Within r2SCAN meta-GGA, Mo(La) Σ3 (112)/[1-10] symmetric tilt grain boundary, bcc Mo host with La at the boundary (replacing Mo at the most open boundary site, coverage of one solute atom per 0.73 nm²) (remark: this method missed its lab check) is found to have an energy of the segregated solute minus that of the solute on a substitutional site in bulk Mo of -0.24 eV.